{"compound": "Co substituting for Rh at the coincidence interface of RhAl(110) with O-terminated α-quartz SiO2(0001)", "system": "most stable site, one solute atom per 1.25 nm², matched at 10:6 surface cells, rotated by 0°, SiO2 strained by 0.9% and -1.1%", "method": "r²SCAN", "remark": "an idealized interface, with no sites tried inside the SiO2; the partner has distorted", "shortest Co-Rh distance from the solute [Å]": 2.54, "shortest Co-Al distance from the solute [Å]": 2.84, "shortest Co-O distance from the solute [Å]": 3.18, "q_Bader of the Co solute [e]": 0.39, "m_Hirshfeld of the Co solute [μB]": 2.18, "Voronoi volume VV of solute Co [Å3]": 16.6}